Pb₂MnWO₆ (R3̄m) by PBE+U → maximum spin magnetic moment on a single atom 4.600 Bohr magnetons
RhPt₂ (P3̄m1), +0.75% biaxial strain in the (0001) plane by CHGNet 0.3.0 (machine-learned potential) → lowest optical phonon frequency at Γ (imaginary shown as negative) 43.92 1/cm
MnFeAs (P4/nmm), +1.5% uniaxial strain along [110] by LAK → N(E) within ~0.4 eV of EF 0.683 states/eV per atom, maximum spin magnetic moment on a single atom 3.788 Bohr magnetons; vs measured: unstrained MnFeAs (Cu2Sb type, P4/nmm): ordered moment 3.6 μB (for Mn, M(II) site, mainly Mn)
CuCoOSe (R3m) by DFT (PBE) → V/N 14.6 A^3/atom